ωB97X-D3(BJ) run on protolytic elimination of HF from GaHF₂ + H₂ to form GaH₂F in the gas phase finished: length of the newly formed Ga–H bond in the first product = 1.55 Å, MBO of the newly formed Ga–H bond in product 1 = 0.96, Hirshfeld charge of Ga in the first product = 0.54 e, length of the new hydrogen–fluorine bond in the second reaction product = 0.93 Å, Mayer's bond order for the new hydrogen-fluorine bond in the second-listed product = 0.97